{"compound": "GaInSeTe", "space_group": "P-6m2", "system": "+0.5% biaxial strain in the (0001) plane", "method": "PET-OMat-S+D3(BJ) (machine-learned potential)", "remark": "without LO-TO splitting", "highest zone-center phonon frequency [cm-1]": 269}
{"compound": "AgAu2Pt", "space_group": "F-43m", "method": "RPBE", "density of states within about 0.2 eV of the Fermi level [states/eV per atom]": 0.336, "mean Fermi velocity [10⁵ m/s]": 8.666}